Computed values

With vdW-DF-cx, we obtain for TaW<sub>2</sub> [P6<sub>3</sub>/mmc] a formation energy of 0.10 eV atom⁻¹. Calculations on BaAg<sub>2</sub>GaGe [P4/nmm] with PBEsol yield a formation energy of -0.33 eV atom⁻¹. With rVV10, we obtain for a 2D sheet of LaBrI<sub>2</sub> [Cmcm] (1L nanosheet) a formation energy of -1.98 eV atom⁻¹. With optPBE-vdW, we obtain for In<sub>2</sub>SeS [P2/m] (remark: doubtful: it includes the strain energy of another functional's geometry) a formation energy of -0.53 eV atom⁻¹. With r2SCAN, we obtain for Ca2MgO3 [Immm] a formation energy of -3.04 eV atom⁻¹. Calculations on Ba2SnBi2 [Immm] with PET-OMat-S (machine-learned potential) yield a formation energy of -0.70 eV atom⁻¹. With PBEsol, we obtain for MgPtCuIn [F-43m] a formation energy of -0.40 eV atom⁻¹. With HSE06, we obtain for La<sub>2</sub>RhSe [R-3m] (remark: doubtful: it includes the strain energy of another functional's geometry) a formation energy of -1.49 eV atom⁻¹.